Relaxed structures from a DFT study of the gas-phase ligand exchange BH(CH3)2 + AlH3 → BH2CH3 + AlH2(CH3)

They can include metastable forms and fragments. Learned potentials proposed many of the starting structures.

The products' complex (1 Al, 1 B, 2 C and 10 H atoms, singlet), relaxed in ωB97X-D3(BJ):
14
pbc="F F F"
C 1.117 -1.765 -1.557
H 1.16 -0.995 -2.343
H 2.146 -2.117 -1.373
H 0.553 -2.625 -1.955
B -0.343 0.996 0.1
H 0.823 0.532 0.437
C -1.025 1.699 1.36
H -2.027 2.078 1.101
H -1.139 1.03 2.228
H -0.433 2.568 1.689
Al 0.31 -1.09 0.071
H 0.055 -1.881 1.413
H -1.041 -0.042 -0.252
H -0.156 1.611 -0.919

The reactants' complex (1 Al, 1 B, 2 C and 10 H atoms, singlet), relaxed in ωB97X-D3(BJ):
14
pbc="F F F"
C -0.129 -0.364 1.625
H 0.486 -1.233 1.912
H 0.184 0.473 2.27
H -1.175 -0.602 1.877
B 0.109 0 0.089
H -0.349 -1.002 -0.644
C 1.569 0.37 -0.441
H 1.615 0.604 -1.516
H 1.965 1.243 0.105
H 2.266 -0.464 -0.253
Al -1.584 -0.007 -1.303
H -0.702 0.998 -0.224
H -1.264 0.366 -2.801
H -2.99 -0.381 -0.697
